[HSE06] a Si dangling bond (backed by three N) with Al in place of the Si near the interface of SiO2 on Si3N4, 2.0 Å into the amorphous Si3N4 from interface 1 (remark: one site in one model; a metastable level; the glass itself may hold the carrier; includes a wider rearrangement of the stack; this method missed its lab check): Et − Ev (+2/+1), a-Si3N4 = 0.99 eV, Et − Ev (+1/0), a-Si3N4 = 0.28 eV